Computed values

| crystal | symmetry | case | theory | remark | result |
|---|---|---|---|---|---|
| Ni$_2$Nb$_2$Si$_3$Ge | P4mm | - | PBEsol | without LO-TO splitting | highest optical phonon frequency at Γ 367 cm^-1 |
| Cu3NO3Se | R3c | - | r²SCAN | - | calculated E$_g$^dir 0.979 eV |
| CaMnF6 | P312 | - | r²SCAN | - | net magnetic moment μ 0.38 μB per atom |
| Ti$_4$FeAu$_3$ | P4/mmm | - | EAM (force field) | - | cell volume per atom 17.0 Å³/atom |
| Lu$_2$SSe$_2$ | Immm | - | mTASK | - | m$_e$* 0.42 mₑ |
| SrTi$_2$HfO$_6$ | P4/mmm | pressure: 2 GPa | r²SCAN | - | a-axis length 3.866 Å; unit-cell edge length c 7.627 Å; ρ 6.670 g/cm3; mean nearest-neighbour distance 2.056 Å; shortest Sr–neighbor distance in the first coordination shell 2.734 Å; longest Sr bond length in the first coordination shell 2.896 Å |
| CdZn3S2Se2 | Pmm2 | - | PBEsol | - | cell volume per atom 22.0 Å³/atom |
| HfZr2PdNi3Sb4 | Pm | - | PBEsol+DMFT | - | largest persistent d-electron local moment in the paramagnet 0.056 μB; maximum equal-time d-shell moment 0.978 μB; quasiparticle mass enhancement 1.118 |